DFT results

DFT-r2SCAN run on Pd₀.₂₅₄Al₀.₇₄₆ in Fm3̄m, No. 225, random solid solution finished: mixing energy = -408.2 meV/atom, interaction parameter = -2.154 eV per shared site, net spin moment = 0.00 μB/atom, density = 5.18 g/cm³, volume above Vegard's law = -3.5 %